When the surface reaction CH3CC(ads) + O(ads) → CH2CC(ads) + OH(ads) on Mo(110) is calculated with harmonic transition-state theory on optB88-vdW//rev-vdW-DF2 (remark: the same calculation in rev-vdW-DF2 missed its lab check on barriers), the log10(kf/s⁻¹) at 200 °C, per site at unit coverages is -5.2, the log10(kf/s⁻¹) at 300 °C, per site at unit coverages is -2.1, the log10(kf/s⁻¹) at 400 °C, per site at unit coverages is 0.1 and the log₁₀(k_−1/s⁻¹), reverse step, per site with θ = 1 for each reacting adsorbate, T = 300 °C is 9.2.
When the reaction Ru(Cp)* → Ru(cyclo[CCHCHCHCH])* + H* on Ru(0001) precovered with 3.9 O per nm² (1.02 nm² of surface per periodic cell) is calculated with harmonic transition-state theory on RPBE//rev-vdW-DF2, the decadic logarithm of the forward rate coefficient in s⁻¹ at 200 °C is -1.0, the decadic logarithm of the forward rate coefficient in s⁻¹ at 300 °C is 1.3, the decadic logarithm of the forward rate coefficient in s⁻¹ at 400 °C is 2.9 and the log₁₀(k_−1/s⁻¹), reverse step, per site with θ = 1 for each reacting adsorbate, T = 300 °C is 13.1.
When CH3C(CH2)(CH3)N* dissociation to CH3C(CH2)CH3* + N* at the (110) surface of tungsten is calculated with harmonic transition-state theory on rev-vdW-DF2 (remark: this method missed its lab check on barriers), the decadic logarithm of the forward rate coefficient in s⁻¹ at 200 °C is 6.4, the decadic logarithm of the forward rate coefficient in s⁻¹ at 300 °C is 7.6, the decadic logarithm of the forward rate coefficient in s⁻¹ at 400 °C is 8.5 and the log₁₀(k_−1/s⁻¹), reverse step, per site with θ = 1 for each reacting adsorbate, T = 300 °C is 2.4.
We ran harmonic transition-state theory on rev-vdW-DF2 on Al(CH3)2F* dissociation to Al(CH3)2* + F* at the (111) surface of rhodium (remark: this method missed its lab check on barriers) and found that its decadic logarithm of the forward rate coefficient in s⁻¹ at 200 °C is -2.2, its decadic logarithm of the forward rate coefficient in s⁻¹ at 300 °C is 0.5, its decadic logarithm of the forward rate coefficient in s⁻¹ at 400 °C is 2.4, its log₁₀(k_−1/s⁻¹), reverse step, per site with θ = 1 for each reacting adsorbate, T = 300 °C is 11.9 and its log10 of the reactive sticking coefficient at 300 °C is -0.6.